Relaxed structures from a DFT study of the aqueous oxidation of the Al-Sb bond of Al(OH)2(H2O)-SbH2 (a cluster model of AlSb) by H2O2; 3 further explicit waters, multistep oxidation

They can include metastable forms and fragments. Learned potentials proposed many of the starting structures.

A reactant or product on its own (1 Al, 6 H, 4 O and 1 Sb atoms, singlet), relaxed in B3LYP-D4 in a continuum of water:
12
pbc="F F F"
O -1.426 -2.036 -0.799
Al -0.726 -0.607 -0.096
O -2.018 0.558 0.034
O 0.491 0.061 -1.407
O 0.328 -0.83 1.252
Sb 1.615 0.448 2.121
H -0.856 -2.803 -0.939
H -1.82 1.389 0.487
H 1.262 0.565 -1.083
H 0.166 0.511 -2.206
H 0.583 1.833 1.994
H 2.399 0.912 0.642
